Simulation summary

crystal  space group  case  functional  remark  result
tetragonal (P42/nmc) Hf0.5Zr0.5O2:Gd with Gd at a cation-site fraction of 6.25% and compensating V_O at an O-site fraction of 1.56%  -  clamped to the polar phase's (111) plane at +2% biaxial strain, in its own lowest orientation, one quasi-random Hf15Zr15Gd2O63 cell  HSE06 on r2SCAN+rVV10 geometries  not checked against measurements; the tetragonal cell is distorted, and is tetragonal only on average; 4f levels left out  E_HOMO − E_HOMO(polar Pca2_1 film), anion-aligned 0.08 eV; CBO with respect to the polar Pca21 film, aligned at the anions 0.72 eV
Mo(110) (clean surface)  -  reaction MoOCl4 → MoOCl3* + Cl* at a full inhibitor layer of butylphosphonic acid (bound by BuPO3H2 → PC4H10O3* + ½ H2; 5.9 per nm²), less one molecule per cell,, 1.54 nm² cell, gas at 10 Pa  transition-state theory on r2SCAN+rVV10  not checked against measurements; a product has no bond to the surface, and might desorb; each molecule is taken to wait as the bound ion; from a constrained structure, not a true saddle; the adsorbed precursor is ionized, so this holds only at about one per cell; the inhibitors move aside, over an unknown barrier; the product can fall back, so it assumes a further step that takes 1 s; the reference layer relaxed to a lower form; the top may be a constrained point on the way into the layer; with estimated vibrations  log10(net TOF / s⁻¹) at 250 °C, without competing reactions -3.9; log10(net TOF / s⁻¹) at 400 °C, without competing reactions -2.5; log10(net TOF / s⁻¹) at 550 °C, without competing reactions -2.2
OH-terminated amorphous SiO2 (4.1 OH nm⁻²)  -  MoCl5 adsorbed on a full inhibitor layer of HCOOH (bound by HCOOH + OH* → CHO2* + H2O; 4.1 per nm²), 1.45 nm² cell  transition-state theory on HSE06-D3(BJ)//r2SCAN+rVV10  not checked against measurements; one patch of a glass that a learned potential made; the slab has a lower form; with estimated vibrations  Arrhenius parameter Ea of molecular desorption at 400 °C 0.90 eV; log10(k_des/s⁻¹) for molecular desorption at 250 °C 8.9; log10(k_des/s⁻¹) for molecular desorption at 400 °C 10.8; log10(k_des/s⁻¹) for molecular desorption at 550 °C 12.0
orthorhombic ZnNi2La2  Immm, #71  r2SCAN structure, axes a < b < c  LAK + Boltzmann transport with a constant mean free path  the same calculation in r2SCAN missed its lab check; a component's sign depends on the scattering that is assumed  ordinary Hall coefficient R0 at 295 K in a weak field parallel to a (negative for electron-like carriers) -2.95 ×10⁻¹⁰ m³/C; weak-field ordinary Hall coefficient at 295 K with the magnetic field along the b axis 2.54 ×10⁻¹⁰ m³/C; ordinary weak-field Hall coefficient at 295 K with the field along the c axis (negative for electron-like carriers) 2.82 ×10⁻¹⁰ m³/C; ordinary RH at 295 K (low-field limit, directional average, negative if electron-like) 0.805 ×10⁻¹⁰ m³/C
hexafluoroacetylacetone (enol) adsorbed on bare anatase TiO2(101)  -  coverage 0.86 per nm², reacted: split into C5HO2F6 (on Ti) and H (on O), 1 O-H bond opened  rev-vdW-DF2//r2SCAN+rVV10  not checked against measurements; other products may be lower  adsorption energy with surface reaction, referenced to the gas-phase molecule (exothermic negative) -1.18 eV
product complex (PC) for the ligand exchange InCl3(g) + AlH3(g) → InHCl2(g) + AlH2Cl(g)  -  singlet  ωB97M-V//ωB97X-D3(BJ)  not checked against measurements  ΔH(298 K) relative to separated reactants -204.4 kJ/mol
Zr-doped polar orthorhombic HfO2 (Pca2₁) with Zr on 50% of cation sites  -  stress-free, one quasi-random Hf16Zr16O64 cell  r2SCAN+rVV10  -  cell volume normalised by the number of cation sites 33.49 Å^3; d_polar, anion average, referenced to fluorite sites 0.288 Å
CH adsorbed on Rh(111) precovered with 15.9 Si per nm²  -  1.01 nm² cell  rev-vdW-DF2  -  closest C(ads)–Si(surf) contact 1.92 Å; d(C–H) in the adsorbate 1.10 Å
Cr interstitial inside the layer of free-standing monolayer 2H-WSe2  -  -  rev-vdW-DF2  the same atoms are lower as another defect; such values missed their lab check  (-1/0) charge transition level above the VBM 1.59 eV; (-1/0) charge transition level below the CBM 0.01 eV; Fermi-level position of the 0/-1 charge-state transition, with the vacuum level as zero -3.73 eV
solid Ga(py)Cl3  -  molecular crystal, space group P21/c, 4 formula units per primitive cell  r2SCAN+rVV10//rev-vdW-DF2  the same calculation in rev-vdW-DF2 missed its lab check on differences between like compounds  static sublimation energy without vibrational contributions 118.2 kJ/mol; latent heat of sublimation at 298 K, estimated by subtracting 2RT from the static energy 113.3 kJ/mol
the gas-phase dissociation ZnH(SiH3) → Zn(SiH3) + H  -  -  CCSD(T)//ωB97X-D3(BJ)  not checked against measurements  BDE at 0 K 3.26 eV
3.12 cat.% Ca-doped tetragonal ZrO2 (P42/nmc) with 1.56% compensating plus 1.56% uncompensated vacancies on the O sites  -  stress-free, one quasi-random Zr31CaO62 cell  HSE06 on r2SCAN+rVV10 geometries  not checked against measurements  calculated E_gap (counting any defect levels) 2.14 eV
amorphous In-Ga-Zn-O (In:Ga:Zn = 2:2:1)  -  O atom (bonded to 1 In, 2 Ga and 1 Zn at 1.85 to 2.33 Å), defect-free, quenched sample 1  LAK on r2SCAN geometries  such values missed their lab check; a learned potential made the glass  oxygen-17 quadrupolar coupling C_Q 3.67 MHz
[Fe(CH3O3S)(H2O)5]2+ cation in aqueous media  -  octahedral, sextet, ligand bound by 1 sulfuryl O; ligand, in any protonation state: methanesulfonate  ωB97M-V/SMD//B3LYP-D4 with no outer waters  -  E(HOMO) -11.276 eV; ε_LUMO (orbital may be diffuse) -2.390 eV; implicit solvation energy -1022.4 kJ/mol; molecular dipole moment referenced to the center of mass 24.11 D
Si dangling bond (backed by two Si and one O) near the interface of SiO2 on Si(001) under 1.5% biaxial compression  -  0.8 Å into the Si from interface 2  DFT-HSE06  one site in one model  net spin magnetic moment in charge state -1 0.00 μB; Si–O bond length, the shortest bond of the Si atom, in charge state -1 1.682 Å; IAO charge on the silicon atom (q = -1) 0.27 e
clean (111) facet of Cu2O  -  ordered monolayer of the phosphonic acid C7H9O3P (R-PO(OH)2 → RPO3H* + H*, R = benzyl, H* on a surface anion)  r2SCAN+rVV10 on rev-vdW-DF2 geometries  this kind of calculation missed its lab check; a non-stoichiometric surface may be more stable; at one density or more, not every molecule is bonded to the surface; at one density or more, protons moved, so the layer isn't quite the equation's product; at one density or more, includes a rearrangement of the surface  optimal packing density in terms of energy per molecule, comparing 3.23 and 4.84 3.23 molecules/nm²
gaseous Si(OH)(OtBu)3  -  name: tris(tert-butoxy)(hydroxy)silane  ωB97M-V//ωB97X-D3(BJ)  -  weight of O-centered 2p orbitals in the vertical-ionization hole orbital 67 %; weight of C-centered 2p orbitals in the vertical-ionization hole orbital 26 %; rms radius of the hole orbital for vertical ionization 2.3 Å
missing O atom near the interface of amorphous Al2O3 with amorphous InGa3Zn2O8  -  4.2 Å into the amorphous Al2O3 from interface 1, at a site bonded to 4 Al  DFT-HSE06  one site in one model  net spin magnetic moment in charge state +1 1 μB; nearest Al–Al spacing across the vacancy for q = +1 3.04 Å; largest atomic Hirshfeld spin population, on Al, charge state +1 0.35 μB
amorphous In-Ga-Zn-O (In:Ga:Zn = 5:1:6)  -  O atom (bonded to 1 Ga and 2 Zn; 3.41 Å from the defect) at an O vacancy holding one H (charge -1; as H on metal; the missing O was bonded to 4 In; nearest metals In at 1.7 Å, In at 2.2 Å, In at 2.3 Å, In at 2.6 Å and In at 3.7 Å)  DFT-r2SCAN  such values missed their lab check; a learned potential made the glass; it may ionize in a larger cell; metals trap two of the electrons, and in HSE06 such forms are almost never as stable as charge +1  oxygen-17 quadrupolar coupling C_Q 3.95 MHz; quadrupolar asymmetry 0.64
trigonal CuNiSb2  P-3m1, #164  averaged over orientations, single crystal with fully diffuse surfaces  r2SCAN with spin–orbit coupling + a Boltzmann size-effect model  not checked against measurements; its bulk resistivity comes from a calculation that missed its lab check  electrical resistivity as a 5 nm thin film at 295 K 21.8 uOhm cm; electrical resistivity as a 10 nm thin film at 295 K 16.1 uOhm cm; electrical resistivity as a 20 nm thin film at 295 K 12.9 uOhm cm; electrical resistivity as a 50 nm thin film at 295 K 11.0 uOhm cm
the reaction Ti(CH3CH(CH3)O)2* → Ti(CH3CH(CH3)O)* + CH3CH(CH3)O* on Si-terminated C54-TiSi2(111)  -  -  harmonic transition-state theory on rev-vdW-DF2  this method missed its lab check on barriers  log10 of the forward rate constant in s⁻¹ at 200 °C 9.4; log10 of the forward rate constant in s⁻¹ at 300 °C 10.0; log10 of the forward rate constant in s⁻¹ at 400 °C 10.4; 300 °C reverse rate constant per site at unit coverages, log10(k/s⁻¹) 10.2
Cu2Sb  P4/nmm  -  DFT-r2SCAN  not checked against measurements  electron-phonon coupling parameter 0.315; λtr along the a axis 0.361; c-axis transport electron–phonon coupling constant 0.308; logarithmically averaged phonon energy ħω_log 11.4 meV
In2O3 with an amorphous structure  -  O atom (bonded to 4 In; 3.67 Å from the defect) at an O vacancy (charge 0; the missing O was bonded to 3 In; nearest metals In at 1.7 Å, In at 2.0 Å, In at 2.6 Å, In at 3.8 Å and In at 3.8 Å)  DFT-r2SCAN  not checked against measurements; a learned potential made the glass; it may ionize in a larger cell; with the core hole its sign may differ  initial-state O 1s core-level shift (CLS) from the mean O binding energy in the defect-free film -0.15 eV; ΔEB(O 1s, initial state) with respect to the same site in the defect-free cell -0.02 eV
crystalline InGaZnO4 (R3m) at a substitutional S doping level of 3.1×10²¹/cm³ (O-site fraction 6.25%)  -  crystal with Ga and Zn in separate layers, periodic array of neutral dopants, site beside 1 Ga and 3 Zn, at the undoped r2SCAN lattice, site symmetry 3m, no spin-orbit coupling  HSE06 on r2SCAN geometries  not checked against measurements; another form is close in energy, and other methods may prefer it  Ev(doped) − Ev(undoped) for the lowest sublevel of the split edge -1.176 eV; weight of the lowest split VBM level in the spectral function 9 %; ΔE on doping of the 2nd-lowest split VBM level -0.341 eV; spectral weight of the second-lowest sublevel of the split valence band edge 15 %; shift on doping of the third-lowest level into which the valence band edge splits 0.611 eV; spectral weight of the third-lowest level into which the valence band edge splits 56 %